| crystal | system | functional | R(W-C_LG) in the reactant, LG = leaving group [angstrom] | total Wiberg-Mayer bond order to the leaving ligand | relaxed force constant of the cleaved bond, before cleavage [N/m] | QTAIM charge of the leaving ligand in the reactant [e] | electronic dissociation energy to unrelaxed fragments [kJ/mol] |
|---|---|---|---|---|---|---|---|
| the gas-phase reaction W(CO)5(NCMe) → W(CO)4(NCMe) + CO | NCMe: acetonitrile | PBE0-D3(BJ) | 2.039 | 0.85 | 242 | -0.30 | 219 |